First-principles data

r2SCAN predicts that SrCuMn2Se4 (Cmcm) has a strontium 4d density of states at the Fermi energy per eV per strontium atom of 0.090, a copper 3d density of states at the Fermi energy per eV per copper atom of 0.43, a manganese 3d density of states at the Fermi energy per eV per manganese atom of 0.25 and a selenium 4p density of states at the Fermi energy per eV per selenium atom of 0.54.